Computed values

wurtzite AlN with 8.33% Y on the cation sublattice, biaxially strained (+3%) (0001) film, single Al$_{44}$Y$_{4}$N$_{48}$ SQS, coherent polarization reversal through the layered hexagonal phase by r²SCAN -> spontaneous polarisation along c, taken as half the switched charge 112.1 μC/cm2
wurtzite Al0.75Sc0.25N with compensating vacancies on 2.08% of the cation sites and compensating vacancies on 2.08% of the N sites, stress-free, one quasi-random Al35Sc12N47 cell, uniform polarization reversal through the layered hexagonal structure by GGA-PBEsol -> spontaneous polarisation along c, taken as half the switched charge 101.9 μC/cm2